| Compound | Space group | Theory | Average electron effective mass [mₑ] |
|---|---|---|---|
| HgGa4P4Se | R3m | r²SCAN | 0.12 |
| HgZn₂S₃ | Fdd2 | r²SCAN | 0.16 |
| beta-AgCuPO₄ | - | r²SCAN | 38.00 |
| NaHg2MnCl8 | P-1 | r2SCAN+U+rVV10 | 3.40 |
| EuAsO₂I | P2₁/m | r²SCAN | 0.87 |
| K2AuO2 | I4/mmm | r²SCAN | 8.30 |
| ordered Sr₀.₅Ca₀.₅FeAsF | P4mm | r²SCAN | 2.40 |
| C₁₅H₁₅Br₂Cu₂N₃O₃ | P-1 | r2SCAN+rVV10 | 11.00 |
| 2H delafossite AgInO₂ | - | r²SCAN | 0.33 |
| Ti(AsO₄)F | C2/c | r²SCAN | 3.10 |
| PbCu₂MnCl₆ | R-3 | r2SCAN+U | 0.74 |
| Ti4VO8 | P1 | r2SCAN+U | 2.50 |
| Zn3MnFe8O16 | P-4m2 | r2SCAN+U | 2.50 |
| C6H7BrO4 | P21 | r2SCAN+rVV10 | 12.00 |
| NaCrGe2O6 | C2/c | r2SCAN+U | 2.20 |
| Np(PO4)Cl | C2/m | r²SCAN | 23.00 |
| Ag(PF₆)₂ | P-1 | r2SCAN+rVV10 | 31.00 |
| HfTi₂Pt₄Sb₄ | I-42m | r²SCAN | 1.00 |
| Na2CoCl4 | Pnma | r2SCAN+U | 15.00 |
| Ba₂AmTiO₆ | Fm-3m | r²SCAN | 15.00 |
| M-type hexaferrite SrFe₁₂O₁₉ | - | r2SCAN+U | 4.40 |
| K₂BaNpO₅ | Immm | r²SCAN | 3.90 |
| C₁₂H₁₇ClO₃ | P-1 | r2SCAN+rVV10 | 18.00 |
| CaAg2TiF8 | P2/m | r²SCAN | 28.00 |
| C₂₂H₁₂N₂ | P2₁/c | r2SCAN+rVV10 | 3.10 |
| CsNa₃P₄O₁₂·4H₂O | Imm2 | r²SCAN | 0.54 |
| Er₂(CO₃)₃ | I2₁3 | r²SCAN | 4.60 |
| C₇H₆N₄O₄ | P-1 | r2SCAN+rVV10 | 4.20 |
| cubic ye'elimite (Ca₄Al₆O₁₂(SO₄)) | - | r²SCAN | 0.52 |
| Cs₂S₃ | Cmc2₁ | r2SCAN+rVV10 | 0.67 |
| Na₃LiP₂O₇ | C222₁ | r²SCAN | 0.52 |
| C₃H₆O₂ | Pnma | r2SCAN+rVV10 | 3.30 |